According to PW91, monoclinic Si2CGe [Pm] (at 4.5 GPa) has a density of states N(E) averaged over approximately E_F ± 0.2 eV of 0.066 states/eV per atom.
According to PBE, tetragonal HfNbO4 [P-4m2] (on the lattice of HfTiO4) has a density of states N(E) averaged over approximately E_F ± 0.2 eV of 0.683 states/eV per atom.
At the PBE+D3 level, tetragonal Ga2AlN2Sb [I-4m2] shows a density of states N(E) averaged over approximately E_F ± 0.2 eV of 0.323 states/eV per atom.
According to PBEsol, hexagonal LaCu2 [P6/mmm] (at 6 GPa) has a density of states N(E) averaged over approximately E_F ± 0.2 eV of 0.596 states/eV per atom, a Fermi velocity averaged over the Fermi surface of 5.368 10⁵ m/s, a direction-averaged Drude plasma frequency of 5.414 eV, a ħω_p,ab of 5.782 eV, a Drude plasma energy ħω_p along the c axis of 4.589 eV and an orientationally averaged ρλ figure of merit of 10.49 10⁻¹⁶ Ω m².
According to LDA, hexagonal CoSe (cobalt(II) selenide) [P63/mmc] (+1.5% uniaxial strain along [0001]) has a density of states N(E) averaged over approximately E_F ± 0.2 eV of 0.947 states/eV per atom.
According to PBEsol, tetragonal WS2 (tungsten disulfide) [P42/mnm] has a density of states N(E) averaged over approximately E_F ± 0.2 eV of 0.517 states/eV per atom.
According to PBEsol, orthorhombic ZrTiC2 [Pmmn] has a density of states N(E) averaged over approximately E_F ± 0.2 eV of 0.142 states/eV per atom.
At the optB88-vdW level, tetragonal Hf2TiVN4 [P4mm] (-3.6% uniaxial strain along [100]) shows a density of states N(E) averaged over approximately E_F ± 0.2 eV of 0.507 states/eV per atom.
According to PBE, tetragonal Sr2TiRuO6 [I4/m] has a density of states N(E) averaged over approximately E_F ± 0.2 eV of 0.584 states/eV per atom.
At the PBEsol level, tetragonal FeCo2Pd [P4mm] shows a density of states N(E) averaged over approximately E_F ± 0.2 eV of 0.865 states/eV per atom, a Fermi velocity averaged over the Fermi surface of 3.347 10⁵ m/s, a spin polarization near the Fermi level of -61.59 % and a highest spin moment of any atom of 2.834 μB.
At the r²SCAN level, rhombohedral TiHfCN [R3m] shows a density of states N(E) averaged over approximately E_F ± 0.2 eV of 0.294 states/eV per atom and a Fermi velocity averaged over the Fermi surface of 6.785 10⁵ m/s.
At the PBEsol level, a sheet of WSn3S7Se shows a density of states N(E) averaged over approximately E_F ± 0.2 eV of 0.362 states/eV per atom.